Computed values

With MACE-MPA-0 (machine-learned potential), we obtain for Ge2SnSiO8 (Immm) a formation energy of -1.98 eV/atom. With RPBE, we obtain for CoPtCu2 intermetallic (Cmmm) (remark: doubtful: it includes the strain energy of another functional's geometry) a formation energy of 0.06 eV/atom. Calculations on TiRu3O8 (titanium ruthenium oxide) (C2/m) with DFT (PBE) (remark: doubtful: it includes the strain energy of another functional's geometry) yield a formation energy of -1.49 eV/atom. With DFT (PBE), we obtain for AlSn2N (aluminum tin nitride) (P63/mmc) a formation energy of 0.41 eV/atom. Calculations on β-Ge3N4 with SevenNet-l3i5+D3(BJ) (machine-learned potential) yield a formation energy of -0.19 eV/atom. When Ge3N4 (phase not stated) is measured, the formation enthalpy is -15.1 kcal/mol (298 K). With DFT (PBEsol), we obtain for CuZn2O3 (copper zinc oxide) (I-4m2) a formation energy of -1.10 eV/atom. With RPBE, we obtain for Co4HfTaSi4 (cobalt hafnium tantalum silicide) (Cmmm) a formation energy of -0.57 eV/atom. With r2SCAN+SOC, we obtain for MgHgZnTe3 (magnesium mercury zinc telluride) (Cm) (remark: doubtful: it includes the strain energy of another functional's geometry) a formation energy of -0.59 eV/atom. Calculations on LiV2O4 (lithium vanadium oxide) (Fd-3m) (relaxed from Imma) with r2SCAN meta-GGA (remark: doubtful: it includes the strain energy of another functional's geometry) yield a formation energy of -2.63 eV/atom. Calculations on TaPtSe4 (tantalum platinum selenide) (P2/m) with DFT (PBEsol) (remark: doubtful: it includes the strain energy of another functional's geometry) yield a formation energy of -0.44 eV/atom. With DFT (PBEsol), we obtain for PtPdGeSi (Cm) a formation energy of -0.60 eV/atom. With MACE-MPA-0 (machine-learned potential), we obtain for MgPdGa6 intermetallic (P4/mmm) a formation energy of -0.21 eV/atom. Calculations on SrTl intermetallic (Pm-3m) with PET-MAD-S 1.6 (machine-learned potential) yield a formation energy of -0.53 eV/atom. Calculations on Sn6GeC9 (R3m) with RPBE yield a formation energy of 1.06 eV/atom. Calculations on ZrNbGe2Si2 (C2) with DFT (PBE) yield a formation energy of -0.47 eV/atom. Calculations on Ge2S2TeSe (P3m1) with PBE+D3(BJ) yield a formation energy of -0.18 eV/atom. With MACE-MPA-0 (machine-learned potential), we obtain for Nb2RuCo intermetallic (P4/mmm) (remark: doubtful: it relaxed to a cell whose proportions differ from the given one's by over 8%) a formation energy of -0.11 eV/atom. Calculations on YTeCl (P63mc) with PBE+D3(BJ) yield a formation energy of -1.76 eV/atom. Calculations on La2YAlO6 (lanthanum yttrium aluminum oxide) (P3m1) with DFT (PBE) yield a formation energy of -3.05 eV/atom. Calculations on Na4GdSn6 intermetallic (P63/mmc) with PBE+U yield a formation energy of -0.32 eV/atom. With PET-OMAD-S (machine-learned potential), we obtain for TiNb2CN2 (P3m1) a formation energy of -1.22 eV/atom. Calculations on In4PAs2Sb (I-42m) with DFT (PBE) yield a formation energy of -0.21 eV/atom. With DFT (PBE), we obtain for Mg2Cd2Se3Te (P3m1) (remark: doubtful: it includes the strain energy of another functional's geometry) a formation energy of -0.84 eV/atom. Calculations on GaBP2 (P-4m2) with DFT (PBE) yield a formation energy of -0.19 eV/atom. Calculations on Cs2Sr2Cl3Br3 (P-4m2) with DFT (PBEsol) yield a formation energy of -2.22 eV/atom. Calculations on Cd6S5Se (P-4m2) with DFT (PBEsol) yield a formation energy of -0.63 eV/atom. With DFT (PBEsol), we obtain for Hf3TaC4 (R-3m) (remark: doubtful: it includes the strain energy of another functional's geometry) a formation energy of -0.99 eV/atom. Calculations on KLaHf2Se6 (P4/mmm) with SevenNet-l3i5 (machine-learned potential) yield a formation energy of -1.36 eV/atom. With PBE+U, we obtain for Rb2NiSi2O6 (C2221) a formation energy of -2.58 eV/atom. Calculations on YScInN3 (yttrium scandium indium nitride) (C2/m) (C2/m ordered phase, 57% dissimilar pairs) with r2SCAN meta-GGA yield a formation energy of -1.35 eV/atom. Calculations on 2H-SiC (P63mc) (initial structure: wurtzite) with r2SCAN meta-GGA yield a formation energy of -0.36 eV/atom. Experimentally, SiC (cubic, beta, F-43m) has a formation enthalpy of -65.3 kJ/mol (298.15 K). Calculations on CsRb2FeF5 (cesium rubidium iron fluoride) (P4/mbm) with PBE+U yield a formation energy of -2.80 eV/atom.